First-principles data

ordered HfS1.5Te0.5 (C2/m), two-dimensional structure, 1 layer / rev-vdW-DF2 (remark: doubtful) / VBM depth below vacuum 5.32 eV
Pb2CdSeTe2 (100) surface (C2/m), 13.0 Å film / GGA-PBEsol / VBM depth below vacuum 4.64 eV
ordered Mg0.4Cd0.6S0.6Te0.4 (11-20) surface (R3m), 4.3 Å film / WC / VBM depth below vacuum 5.84 eV
orthorhombic TlO4Cl (100) surface, 9.3 Å film / r2SCAN+rVV10 / VBM depth below vacuum 7.18 eV
ordered Mg0.5Cd0.5S0.75Te0.25 (11-20) surface (P3m1), 10.5 Å film / GGA-PBEsol / VBM depth below vacuum 5.35 eV
Li2Ba2ZrS5 (010) surface (C2/m), 8.0 Å film / r²SCAN / VBM depth below vacuum 5.00 eV
CdSiN2 (110) surface (I-42d), 6.7 Å film / GGA-PBEsol / VBM depth below vacuum 5.56 eV
BaSrCdAs2 (100) surface (Cmc2_1), 6.7 Å film / HSEsol / VBM depth below vacuum 4.00 eV
Zr3S5Te (P31m), sheet, 3 layers / HSE06+D3 / VBM depth below vacuum 6.43 eV
ordered In0.5Ga0.5S0.5Se0.5 (100) surface (Pmn2_1), 7.8 Å film / HISS / VBM depth below vacuum 6.20 eV
ordered Cd0.25Zn0.75S (010) surface (Cm), 3.9 Å film / GAM / VBM depth below vacuum 6.35 eV
Cs3ClBr2 (10-10) surface (P-3m1), 8.7 Å film / PBEsol+D3(BJ) / VBM depth below vacuum 4.64 eV
PdSnSe4, two-dimensional structure / vdW-DF-C09 / VBM depth below vacuum 5.78 eV
CsO2Cl (Cmcm), (100) surface, 9.7 Å film / GGA-PBEsol / VBM depth below vacuum 4.73 eV
CdSnGe2O6 (001) surface (C2/c), 10.5 Å film / HSE12s / VBM depth below vacuum 6.24 eV
CaZnTeO5 (010) surface (C2/c), 9.2 Å film / GGA-PBEsol / VBM depth below vacuum 6.39 eV